First-principles data

Y3LuCo4C4 [I-42m] by MACE-MPA-0 (machine-learned potential) => bulk modulus 149 GPa